Calculated properties

With DFT (PBEsol), we obtain for BaSr2Cl6 [P-6] (-1.5% biaxial strain parallel to (0001)) an energy relative to the unstrained structure of 2.898 meV atom⁻¹ and an average in-plane stress (tensile positive) of -1.169 GPa.
Calculations on AlBiO3 [R-3] (+1.2% biaxial strain parallel to (0001)) with r2SCAN+D4 yield an energy relative to the unstrained structure of 3.118 meV atom⁻¹ and an average in-plane stress (tensile positive) of 2.923 GPa.
Calculations on ordered GaSb0.25As0.75 [P-43m] (-3% strain applied along the [110] axis) with PET-OMAD-S (machine-learned potential) yield an energy relative to the unstrained structure of 6.686 meV atom⁻¹ and a stress along the uniaxial loading direction (positive for tension) of -2.979 GPa.
With DFT-LDA, we obtain for Pb4SnSe4Te [R3m] (-2.25% biaxial strain parallel to (0001)) an energy relative to the unstrained structure of 7.112 meV atom⁻¹ and an average in-plane stress (tensile positive) of -1.811 GPa.
Calculations on MgCdZn2O4 [P3m1] (-3% strain applied along the [1-100] axis) with CHGNet 0.3.0 (machine-learned potential) yield an energy relative to the unstrained structure of 2.843 meV atom⁻¹ and a stress along the uniaxial loading direction (positive for tension) of -2.097 GPa.
Calculations on Si2GeO6 [C222] ((001)-plane biaxial strain: +2%, cell clamped out of plane) with rigid-ion Morse (force field) yield an energy relative to the unstrained structure of 9.720 meV atom⁻¹ and an average in-plane stress (tensile positive) of 5.064 GPa.
With rigid-ion Morse (force field), we obtain for Ti2Sn3O10 [Cmmm] ([001]–[010] shear strain: +1.5%) an energy relative to the unstrained structure of 0.902 meV atom⁻¹ and a shear stress of 1.701 GPa.
Calculations on GeSi2N4 [Pm] (ε = +3% along [100], all other strain components zero) with DFT (PBEsol) (remark: doubtful) yield an energy relative to the unstrained structure of 10.75 meV atom⁻¹.